| compound | symmetry | system | theory | remark | computed band gap [eV] |
|---|---|---|---|---|---|
| Na3BiSb2Te6 | C2/m | - | DFT (PBEsol) | doubtful: it relaxed to a cell whose proportions differ from the given one's by over 8% | 0.75 |
| CsRbSn2F6 | Pm | at the lattice parameters of CsRbGe2F6 | DFT (PBEsol) | - | 2.18 |
| PtFe2 | Fm-3m | - | hybrid DFT (HSE06) | - | 0.00 |
| InAl2As3 | Imm2 | external pressure of 4 GPa | PBEsol0 | - | 2.54 |